DFT results

CdGeAs2 (110) (I-42d)/AgInSe2 (110) (I-42d) was studied in r²SCAN+rVV10, where its work of separation equals 1.12 J/m², its shortest distance across equals 2.44 Å and its interface dipole equals -0.24 eV. Within r²SCAN+rVV10, ThNi2 (0001) (P6/mmm)/V2O5 (001) (P21/m) (remark: this method failed a lab check: work of separation) is found to have a work of separation of 5.40 J/m². Within r²SCAN+rVV10, Fd-3m La2Hf2O7(110) on F-43m InAs(110) is found to have a work of separation of 0.51 J/m², a shortest distance across of 2.12 Å and an interface dipole of -0.89 eV. Hf (10-10) (P63/mmc)/LuNbO4 (010) (C2/c) was studied in r²SCAN+rVV10 (remark: this method failed a lab check: work of separation), where its work of separation equals 1.99 J/m².